DFT results

Q: What does r²SCAN give for cubic Li₂MgSi [F4̄3m]?
A: The volume is 16.1 Å³ per atom.

Q: What does r²SCAN give for tetragonal MgZr₃N₄ [I4/mmm]?
A: The formation energy is -1.80 eV per atom.

Q: What does r²SCAN give for monoclinic CdAlGe₃Si₃AsS [Cm]?
A: The formation energy is -0.21 eV per atom.

Task: estimate the r2SCANh result for monoclinic Zn₂Sn₃O₈ [C2/m].
Answer: static dielectric constant 9.4